Simulation summary

| Compound | System | Method | Remark | Result |
|---|---|---|---|---|
| Cu_5/H:Si(100)-(2×1), each dimer atom singly H-capped | lowest-energy structure found, unreacted with the surface | r2SCAN+rVV10 | this method missed its lab check; an atom lies within the surface; includes the cost of raising sunken adatoms to the surface; rests on an intact structure that is metastable against reacting with the surface | average adatom–adatom binding energy per atom of the cluster, isolated-adatom reference (positive = attractive) 0.60 eV; ΔE for detaching one adatom to infinite separation on the surface 0.84 eV |
| 4 Mo atoms clustered on an α-cristobalite SiO₂(101) surface having 4.9 single surface hydroxyls (one OH per Si) per nm² | lowest-energy structure found, unreacted with the surface | r2SCAN+rVV10 | this method missed its lab check; may include a change of the surface itself; rests on an intact structure that is metastable against reacting with the surface; the flat form isn't level | average adatom–adatom binding energy per atom of the cluster, isolated-adatom reference (positive = attractive) 2.13 eV; ΔE for detaching one adatom to infinite separation on the surface 3.83 eV; energy per atom relative to the bulk metal 3.48 eV; binding energy per atom relative to free atoms (positive = bound) 2.51 eV; ΔE of fission into supported clusters of size 2 and 2 2.85 eV |
| cluster of 2 Rh atoms on Cu(111) | lowest-energy structure found, unreacted with the surface | DFT (PBEsol) | the same calculation in r2SCAN+rVV10 missed its lab check | average adatom–adatom binding energy per atom of the cluster, isolated-adatom reference (positive = attractive) 0.52 eV; ΔE for detaching one adatom to infinite separation on the surface 1.04 eV; energy per atom relative to the bulk metal 1.97 eV; binding energy per atom relative to free atoms (positive = bound) 4.70 eV |
| cluster of 2 Al atoms on Co(0001) | lowest-energy structure found, unreacted with the surface | RPBE | the same calculation in r2SCAN+rVV10 missed its lab check | average adatom–adatom binding energy per atom of the cluster, isolated-adatom reference (positive = attractive) 0.14 eV; ΔE for detaching one adatom to infinite separation on the surface 0.28 eV; energy per atom relative to the bulk metal -0.11 eV; binding energy per atom relative to free atoms (positive = bound) 3.27 eV |
| Rh_4 on β-Si₃N₄(101̄0) (4.5 NH₂ nm⁻² and 4.5 NH nm⁻²) | lowest-energy structure found, unreacted with the surface | r2SCAN+rVV10 | this method missed its lab check; an atom lies within the surface; may include a change of the surface itself | average adatom–adatom binding energy per atom of the cluster, isolated-adatom reference (positive = attractive) 1.27 eV |
| Al_4 cluster on 1L-WS₂ | lowest-energy structure found, unreacted with the surface | r2SCAN+rVV10 | this method missed its lab check | average adatom–adatom binding energy per atom of the cluster, isolated-adatom reference (positive = attractive) 0.96 eV; ΔE for detaching one adatom to infinite separation on the surface 1.79 eV; energy per atom relative to the bulk metal 1.68 eV; binding energy per atom relative to free atoms (positive = bound) 2.05 eV; ΔE of fission into supported clusters of size 2 and 2 2.36 eV |
| Mg6 cluster adsorbed on clean alpha-Al₂O₃(0001) | lowest-energy structure found, unreacted with the surface | HSE06+D3(BJ)//r2SCAN+rVV10 | the same calculation in r2SCAN+rVV10 missed its lab check; the flat form isn't level | average adatom–adatom binding energy per atom of the cluster, isolated-adatom reference (positive = attractive) 0.32 eV; binding energy per atom relative to free atoms (positive = bound) 1.81 eV; ΔE of fission into supported clusters of size 4 and 2 1.01 eV |
| a 5-atom Mn cluster on TiN(111), with a full layer of NH in the places of the next N | lowest form found, unreacted with the surface | r2SCAN+rVV10 | this method missed its lab check; a larger cell may hold a lower, longer shape; rests on an intact structure that is metastable against reacting with the surface; an idealized termination | average adatom–adatom binding energy per atom of the cluster, isolated-adatom reference (positive = attractive) -0.03 eV; ΔE for detaching one adatom to infinite separation on the surface -0.30 eV; binding energy per atom relative to free atoms (positive = bound) 2.25 eV; ΔE of fission into supported clusters of size 3 and 2 -0.57 eV |